{"compound": "a 5-atom Ag cluster on Ru(0001), with a quarter layer of O in hcp hollows (2×2)", "system": "lowest heaped or upright form", "method": "r2SCAN+rVV10", "remark": "the slab's magnetism may be an artefact", "minimum Ag-Ag interatomic distance in the cluster [Å]": 2.71, "shortest distance to a surface Ru atom [Å]": 2.75, "overall charge state of the cluster from Bader charge analysis [e]": 0.41, "Hirshfeld net spin population N↑ − N↓ of the cluster [Bohr magnetons]": 0.0, "cluster–substrate binding energy excluding the relaxation of the detached cluster (positive = bound) [eV]": 7.62}